r2SCAN ΔSCF on r2SCAN+rVV10 geometries gives a Mo atom (bonded to 2 O and 2 Cl, and to O of the surface) of intact adsorbed MoO2Cl2 on TiO₂(001) (anatase, hydroxylated, terminal OH at 4.7 nm⁻²) (coverage 0.78 × 10¹⁴ cm⁻²) (remark: not checked against measurements; the real surface's full reconstruction is left out; less sure, as electrons probably drifted into a level that the hole pulls down; less sure for a transition metal in a compound) a Mo 3d5/2 XPS chemical shift vs. Mo bonded to 2 O and 2 Cl in MoO₂Cl₂ vapor of -1.12 eV and a final-state component of the Mo 3d5/2 CLS vs Mo bonded to 2 O and 2 Cl in MoO₂Cl₂(g) of -1.79 eV.